Simulation summary

PBEsol predicts that F2NaO2 (C2/m, #12) has a softest optical mode frequency at q = 0 (negative if unstable) of 24.79 cm⁻¹.
TM gives BiTiZr (I4/mmm, #139) a volume of 21.9 Å^3/atom.